Na2NbSi4O11(130) surface [I4/m] | r²SCAN | surface formation energy: 1.23 J/m^2
MoRe16OsAs42 [Cm], (110) surface | r2SCAN+rVV10 | surface formation energy: 1.12 J/m^2
Fe3Al13(21-31) surface [R3c], no spin | r²SCAN | surface formation energy: 1.48 J/m^2
Ta4NbWRe4 [I4/mmm], (107) surface | r²SCAN | surface formation energy: 3.66 J/m^2
PbCd7Be8Te16(112) surface [P-4] | r2SCAN+rVV10 | surface formation energy: 0.39 J/m^2
ZnB2O4(10-10) surface [R-3] | r²SCAN | surface formation energy: 0.76 J/m^2
Nb2MoO8(010) surface [P1] | r²SCAN | surface formation energy: 0.58 J/m^2
Li2NbO3 [Immm], (105) surface | r2SCAN+rVV10 | surface formation energy: 1.07 J/m^2
Mg3CdS4(210) surface [P-43m] | r²SCAN | surface formation energy: 0.85 J/m^2
Sn7Nb12O44(11-1) surface [P-1] | r²SCAN | surface formation energy: 1.14 J/m^2
CaHgMo2O8(123) surface [I-4] | r²SCAN | surface formation energy: 0.58 J/m^2
Fe2Pd7(40-3) surface [C2/m] | r²SCAN | surface formation energy: 1.77 J/m^2
Zn4S3Cl2(010) surface [Pmn21] | r2SCAN+rVV10 | surface formation energy: 0.14 J/m^2
CuGe6Te7(001) surface [P-1] | r2SCAN+rVV10 | surface formation energy: 0.16 J/m^2
Hf8N(10-2) surface [P2/m] | r²SCAN | surface formation energy: 2.13 J/m^2
Hf6Ge11(01-1) surface [P1] | r²SCAN | surface formation energy: 1.43 J/m^2